First-principles data

aqueous [WOF$_{4}$(OH)]²⁻ ion, geometry: octahedral, multiplicity: 2 by ωB97M-V/SMD//B3LYP-D4 with no outer waters -> W IAO atomic charge 2.02 e, average F ligand charge (IAO) -0.67 e, IAO charge on the hydroxide ligand -0.55 e, q$_{IAO}$(O$_{oxo}$) -0.80 e, partial charge on the most positive H atom from intrinsic atomic orbital analysis 0.381 e, W spin population 0.93